First-principles data

dielectric-dependent PBE0 run on Hf0.5Si0.5O1.22N0.52/4H-SiC insulator-semiconductor interface (remark: a learned potential made the glass) finished: computed band gap of the dielectric = 5.487 eV
r2SCAN+rVV10 with HSE06 band edges run on cubic VN(100)/orthorhombic KAuO2(010) stack (remark: this method failed a lab check: a barrier's change between two metals on one substrate) finished: Schottky barrier height for electrons = 1.81 eV, Schottky barrier height for holes = 1.09 eV
r2SCAN run on crystalline Mo3NbN4/Al2O3 stack (remark: a learned potential made the glass; this method failed its lab check) finished: effective metal work function = 3.572 eV
r2SCAN+rVV10 run on film of antiperovskite Ti3InN(100) on tetragonal Ni2B(110) finished: work of separation per unit area = 4.05 J m-2, minimum distance across the interface d_min = 1.99 Å, contact potential difference Φ(film) − Φ(substrate) = -1.10 eV
r2SCAN+rVV10 run on I4/mmm La2BiO2(103) on F-43m AlAs(110) (remark: this method failed a lab check: work of separation) finished: work of separation per unit area = 0.97 J m-2
r2SCAN+rVV10 run on Cu(111) coating on ZrO2-terminated BaZrO3(001) finished: interfacial separation = 2.35 Å
r2SCAN+rVV10 with HSE06 band edges run on Cmc21 Cs2S3(010) on P-4m2 AlInP2(001) [zincblende (100)] finished: VBO (film relative to the substrate) = -0.19 eV, CBO (film relative to the substrate) = 0.04 eV
r2SCAN+rVV10 with HSE06 band edges run on Pm-3m AuZn(100) on R3c ZnSnO3(11-20) (remark: this method failed a lab check: a barrier's change between two metals on one substrate) finished: Schottky barrier height for electrons = -0.24 eV, Schottky barrier height for holes = 3.39 eV
r2SCAN+rVV10 with HSE06 band edges run on tetragonal RbN3(001)/orthorhombic Zn2SnO4(001) [spinel (100)] finished: VBO (film relative to the substrate) = -0.32 eV, CBO (film relative to the substrate) = 2.43 eV
HSE06 + SOC run on In0.3125Al0.6875As0.375P0.625–GaAsP (P content 56.25%) heterointerface on a (001) GaAs substrate finished: CBO (second layer relative to the first layer) = 0.152 eV, VBO (first layer relative to the second layer) = -0.467 eV, computed bandgap of the first layer = 2.026 eV, computed bandgap of the second layer = 1.711 eV
r2SCAN+rVV10 with HSE06 band edges run on NaCl-type TbTe(100)/trigonal HfS2(0001) stack (remark: this method failed a lab check: a barrier's change between two metals on one substrate; 4f levels left out) finished: Schottky barrier height for electrons = 0.25 eV, Schottky barrier height for holes = 1.60 eV
r2SCAN+rVV10 with dielectric-dependent hybrid r2SCAN band edges run on cubic AlAs(110)/tetragonal Ga2AsP(112) [zincblende (110)], coincidence cell 2 (remark: not checked against measurements) finished: VBO (film relative to the substrate) = -0.42 eV, CBO (film relative to the substrate) = -0.03 eV